Calculated properties

| compound | symmetry | functional | theoretical band gap [eV] |
|---|---|---|---|
| AlS2Sn | R-3m | HSE06 hybrid DFT | 0.00 |
| BeCdO2 | I-42d | HSE06 hybrid DFT | 2.89 |